Computed values

1. ZrSe3 [P21/m], +3% biaxial strain in the (001) plane: LDA strain energy 12.69 meV per atom, avg. in-plane stress (+ = tension) 3.343 GPa